Simulation summary

D022 TaGa$_{3}$ was studied in PBE (remark: doubtful), where its Drude plasma energy (mean over directions) equals 2.699 eV and its Drude plasma energy (in the basal plane) equals 2.705 eV.
Within PBE, tetragonal niobium tantalum chromium nitride NbTaCr$_{2}$N$_{2}$ (space group P4mm) (remark: doubtful) is found to have a Drude plasma energy (mean over directions) of 5.655 eV, a Drude plasma energy (in the basal plane) of 6.740 eV, a Drude plasma energy (along c) of 2.260 eV, a resistivity times mean free path, ρλ (mean over directions) of 10.06 10⁻¹⁶ Ω m², a resistivity times mean free path, ρλ (in the basal plane) of 7.250 10⁻¹⁶ Ω m² and a resistivity times mean free path, ρλ (along c) of 44.53 10⁻¹⁶ Ω m².